Calculated properties

compound; space group; case; functional; remark; result; experiment
Sc2ZnSnO6; P-6m2; at 8 GPa; PET-OMat-S (machine-learned potential); -; volume 11.9 Å³/atom; -
Co2 P2 Ti1 Zr1; No. 115; -; r2SCAN+rVV10; -; volume 14.2 Å³/atom; -
O6 Sc1 Sr2 Ta1; No. 38; -; GGA-PBE; -; mean electron effective mass 0.47 m_e; -
Au1 Cl6 Li1 Ta1; No. 146; at 0.5 GPa; DFT-LDA; -; density of states within about 0.2 eV of the Fermi level 0.615 states/eV per atom; -
manganese telluride (MnTe); No. 194; +3.6% biaxial strain in the (0001) plane, other dimensions held; GGA-PBEsol; -; net magnetic moment 0.00 μB/atom; -
Au8 S1; No. 216; -; r²SCAN; -; density of states within about 0.2 eV of the Fermi level 0.125 states/eV per atom; -
Al2 Ga1 In1 N4; No. 111; +0.5% biaxial strain in the (001) plane; r2SCAN+D3(BJ); -; theoretical band gap 2.42 eV; -
strontium titanate (SrTiO₃); No. 99; -; PBEsol+U; doubtful; theoretical band gap 2.22 eV; SrTiO3 (Pm-3m): band gap = 3.2 eV (bulk)